{"formula": "Ge(110) covered with hydrogen except at the reacting site", "case": "band of the antisymmetric P-H stretch of PH2 bonded to Ge (one mode per cell) at the reacting site after the step PH3(g) → PH2* + H* (at two bonded surface atoms (bare Ge and bare Ge)), in-plane cell area of 1.4 nm²", "xc": "PBEsol", "remark": "the product may have lower forms", "mean length of the stretching bonds [Å]": 1.438}
{"formula": "Si(110) covered with hydrogen except at the reacting site", "case": "band of the Ge-H stretch of GeH bonded to Ge and two Si (one mode per cell) at the reacting site after the step SiH4(g) → SiH3* + H* (at two bonded surface atoms (bare Ge and bare Ge)), in-plane cell area of 1.3 nm²", "xc": "r²SCAN+rVV10", "remark": "the product may have lower forms", "mean length of the stretching bonds [Å]": 1.542, "Cartesian force constant between the bond's two atoms (along the bond) [eV/Å²]": 14.8}
{"formula": "OH-terminated amorphous SiO2 (4.1 OH nm⁻²)", "case": "band of the antisymmetric C-H stretch of CH3 bonded to N (the higher in wavenumber of 2 such; one mode per cell) at the reacting site before the step O-H* + O-SiMe2(NMe2)* → (O)2SiMe2* + HNMe2 (earlier: SiMe2(NMe2)2 binds at O-H and loses NMe2 as HNMe2), in-plane cell area of 1.5 nm²", "xc": "r²SCAN+rVV10", "remark": "one small patch, and a learned potential made the glass", "mean length of the stretching bonds [Å]": 1.090, "Cartesian force constant between the bond's two atoms (along the bond) [eV/Å²]": 30.5}
{"formula": "bare Ru(0001)", "case": "band of the C-H stretch of CH3 bonded to N (the highest in wavenumber of 5 such; one mode per cell) at the reacting site after the step Hf(NMe2)4 → Hf(NMe2)3* + NMe2*, 1.0 nm² cell", "xc": "PBEsol", "remark": "the product may have lower forms", "mean length of the stretching bonds [Å]": 1.101}
{"formula": "(0001) face of beta-Si3N4 carrying 6.0 NH2 sites and 6.0 NH sites per nm²", "case": "band of the symmetric N-H stretch of hydrogen-bonded NH2 bonded to Si (the higher in wavenumber of 2 such; 2 modes per cell) at the reacting site after the step N-MoF5* + N2H4 → N-MoF4(NHNH2)* + HF (earlier: MoF6 binds at N-H and loses F as HF; one surface proton had also moved), in-plane cell area of 1.5 nm²", "xc": "r²SCAN+rVV10", "remark": "the product may have lower forms", "mean length of the stretching bonds [Å]": 1.011, "Cartesian force constant between the bond's two atoms (along the bond) [eV/Å²]": 41.9, "hydrogen-bond length from H to F [Å]": 2.11}
{"formula": "hydroxylated (001) surface of monoclinic HfO2 with 7.6 bridging OH groups per nm²", "case": "band of the antisymmetric Hf-O stretch of O bonded to three Hf (mixed with the bend of OH bonded to three Hf; skeletal bend at Hf bonded to three Cl and three O; the 2nd highest in wavenumber of 3 such; one mode per cell) at the reacting site after the step O-H* + HfCl4 → O-HfCl3* + HCl, in-plane cell area of 1.1 nm²", "xc": "rev-vdW-DF2", "remark": "the product may have lower forms", "mean length of the stretching bonds [Å]": 2.048}